amorphous In-Ga-Zn-O (In:Ga:Zn = 2:1:1), In atom (neighbours O at 2.05, 2.05, 2.15, 2.16 and 2.29 Å; nearest metal Zn at 2.98 Å; 5.14 Å from the defect) at an O vacancy (charge +1; the missing O was bonded to 2 In and 1 Ga; nearest metals Ga at 1.8 Å, In at 2.1 Å, In at 2.4 Å, In at 2.8 Å and Ga at 3.4 Å) by DFT-r2SCAN (remark: a learned potential made the glass; this form is never the stable one in HSE06) -> net s spin on the atom (in its PAW sphere) 0.003 electrons, net p spin on the atom (in its PAW sphere) 0.002 electrons, net d spin on the atom (in its PAW sphere) 0.000 electrons
InGaZnO4 in the amorphous phase, interstitial H (charge -1; with two electrons trapped on metals) by DFT-r2SCAN (remark: not checked against measurements; a learned potential made the glass; without the cell's charged background, about 0.2 eV higher per unit of positive charge; with the core hole its sign may differ; some sites may ionize in a larger cell; some sites aren't minima in HSE06; most sites include a lasting rearrangement of the glass; most sites are probably less stable than at charge +1) -> initial-state O 1s binding-energy shift (averaged over the O other than a hydroxyl's within 4 Å of the defect, relative to the same atoms without it, mean over 63 sites) -0.06 eV, initial-state O 1s binding-energy shift (averaged over the O other than a hydroxyl's within 4 Å of the defect, relative to the same atoms without it, lowest of 63 sites) -0.40 eV, initial-state O 1s binding-energy shift (averaged over the O other than a hydroxyl's within 4 Å of the defect, relative to the same atoms without it, highest of 63 sites) 0.31 eV
surface dissociation step Ti(NH2)I2* + * → Ti(NH2)I* + I* on N/Ti-terminated TiN(100) by harmonic transition-state theory on r²SCAN+rVV10//rev-vdW-DF2 (remark: the same calculation in rev-vdW-DF2 missed its lab check on barriers) -> log10 of the forward rate constant in s⁻¹ (200 °C) 6.8, log10 of the forward rate constant in s⁻¹ (300 °C) 7.8, log10 of the forward rate constant in s⁻¹ (400 °C) 8.5, log10 of the backward rate constant in s⁻¹ (300 °C, per site at unit coverages) 12.0
Σ21 (111) twist grain boundary in diamond-cubic C by DFT-PBEsol (remark: from thin grains and few k-points, so it can be tenths of an eV off) -> highest occupied level relative to the bulk valence band maximum -0.11 eV, lowest empty level relative to the bulk conduction band minimum 0.17 eV
Al(C2H5)2(acac)* → Al(C2H5)2* + acac* on IrAl(110) (Al/Ir termination), acac: acetylacetonate by harmonic transition-state theory on optB88-vdW//rev-vdW-DF2 (remark: the same calculation in rev-vdW-DF2 missed its lab check on barriers; a bond is so stretched that an adsorbate may be little more than its pieces; the barrier may be far too high, as the path may not begin at the reactant's lowest pose) -> log10 of the forward rate constant in s⁻¹ (200 °C) 6.6, log10 of the forward rate constant in s⁻¹ (300 °C) 8.1, log10 of the forward rate constant in s⁻¹ (400 °C) 9.1
wurtzite AlN, P_Al, charge -1, spin 1/2, about Cs symmetry, nucleus: Al with 4 N at 1.87 to 1.90 Å, 5.81 Å from the atom with the most spin, mean of 2 alike by PBEsol on HSE06 geometries (remark: this charge is never the stable one; rough, as it's sensitive to the k-mesh; the isotropic part lacks core polarization) -> isotropic ²⁷Al hyperfine coupling a 8.95 MHz, axial ²⁷Al hyperfine coupling b (A∥ = a + 2b) 0.27 MHz
free-standing (-111) slab of monoclinic (P21/c) ZrO2 with 5 cation layers, uncovered surfaces by r²SCAN+rVV10 (remark: not checked against measurements) -> mean bond length of O bound to 2 cations (at the surface) 1.98 Å, mean Bader charge of O bound to 2 cations (at the surface) -1.21 e, mean bond length of O bound to 3 cations (at the surface) 2.15 Å, mean Bader charge of O bound to 3 cations (at the surface) -1.34 e, mean bond length of O bound to 4 cations (at the surface) 2.20 Å, mean Bader charge of O bound to 4 cations (at the surface) -1.37 e
CpH adsorbed on hydroxylated α-Al2O3(0001), with 15.3 bridging OH per nm², 0.73 intact molecules per nm² by rev-vdW-DF2//r²SCAN+rVV10 (remark: not checked against measurements) -> adsorption energy (negative if bound) -0.47 eV